DFT results

compound, symmetry, theory, remark, formation energy [eV/atom], lab value
Ti2LiSb3, P-4m2, HSE06, doubtful: it includes the strain energy of another functional's geometry, -0.44, -
cubic Pd2Al3Sn, No. 224, r2SCAN, -, -0.55, -
MAX-phase Nb2GaC, -, vdW-DF2, -, -0.46, -
cubic Ir2CuAl, No. 225, RPA@r2SCAN, -, -0.37, -
tetragonal FeMn4Ge3, No. 123, PBEsol, -, 0.00, -
orthorhombic NbTaMo4, No. 35, vdW-DF-cx, doubtful: it includes the strain energy of another functional's geometry, -0.07, -
trigonal Y2Pt3AuAl2, No. 156, PET-OMat-S (machine-learned potential), -, -1.10, -
hexagonal MgZrSe2, No. 194, SevenNet-l3i5 (machine-learned potential), -, -1.19, -
tetragonal Al5P2AsBi2, No. 119, revTPSS, -, -0.18, -
AuSn, Pnma, SevenNet-0 (machine-learned potential), -, -0.18, "AuSn (hexagonal, P63/mmc): formation enthalpy -30.5 kJ/mol, or -0.158 eV/atom (298 K)"
trigonal ScIn3Ga2N6, No. 156, PBEsol, -, -0.42, -
trigonal In2Al2PSb3, No. 156, HSE06, doubtful: it includes the strain energy of another functional's geometry, -0.24, -
monoclinic Na2InAlSe2S2, No. 5, LDA, -, -1.02, -
orthorhombic BaPbHf2O6, No. 44, LDA, doubtful: it includes the strain energy of another functional's geometry, -3.36, -
tetragonal Sn5S2Se3, No. 139, LDA, -, -0.48, -
HfVAl6, P4/mmm, HSE06, -, -0.38, -
cubic FrCsAgGaF6, No. 216, PBEsol+SOC, doubtful: it includes the strain energy of another functional's geometry, -2.42, -
trigonal NaLaTe2, No. 164, PBEsol, -, -1.33, -
trigonal CaRuNiO6, No. 149, PBEsol, -, -1.36, -
monoclinic Ag2CS3, No. 11, HSE06, doubtful: it includes the strain energy of another functional's geometry, 0.10, -
Co2PdAl3, P4/mmm, r2SCAN, -, -0.64, -
rhombohedral Mo3PtSe8, No. 148, r2SCAN, -, -0.33, -
HfPd5, Cmmm, PET-OMat-S (machine-learned potential), -, -0.64, -
hexagonal Hf2SiO, No. 194, MS2, -, -1.40, -